{"formula": "Zn3Ni2Pd2", "sg": "R-3m", "xc": "mBEEF", "N(E) within ~0.2 eV of EF [states/eV per atom]": 0.490}
{"formula": "GaCo3Ti2", "sg": "P-3m1", "case": "(10-10) facet, thickness t = 3.5 Å", "xc": "PBEsol+DMFT", "largest screened d-shell local moment in the paramagnetic phase [μB]": 0.618, "largest equal-time local magnetic moment of any d shell [μB]": 1.627, "quasiparticle mass renormalisation": 1.603}
{"formula": "D03 Fe3Ge", "case": "(1 1 0) facet, thickness t = 6.0 Å", "xc": "DFT-PBEsol", "remark": "doubtful", "degree of spin polarisation around EF [%]": -36.60}
{"formula": "Rh2NiAl4", "sg": "R-3m", "case": "(10-11) surface, 14.1 Å film", "xc": "HSEsol", "N(E) within ~0.2 eV of EF [states/eV per atom]": 0.262}
{"formula": "benitoite-type BaSi4O9", "case": "germanium atom occupying a silicon lattice site (6-fold site), 1/8 substitution", "xc": "GAM", "remark": "doubtful: it includes the strain energy of another functional's geometry", "substitution energy E_sub [eV]": 2.49}
{"formula": "Pt14VTa", "sg": "P4/mmm", "case": "neutral platinum vacancy defect (site 1 of 5), 32-atom supercell, elemental reference states", "xc": "SevenNet-l3i5 (machine-learned potential)", "defect formation energy [eV]": 0.45}
{"formula": "SZO (SrZrO3)", "sg": "Pnma", "case": "indium atom occupying a strontium lattice site, 1/8 substitution", "xc": "DFT-r2SCAN", "cell length a [Å]": 5.837, "unit-cell parameter b [Å]": 8.216, "length of lattice vector c [Å]": 5.789, "average nearest-neighbor distance at the 8-coordinate dopant site [Å]": 2.748, "ΔV_atom/V_atom [%]": -0.040}
{"formula": "AcNa2RbI6", "sg": "R3", "case": "titanium atom occupying an actinium lattice site, 1/4 substitution", "xc": "DFT-r2SCAN", "computed widest DOS gap near the Fermi level EF [eV]": 1.138, "computed E_gap (HOMO-LUMO) [eV]": 0.782}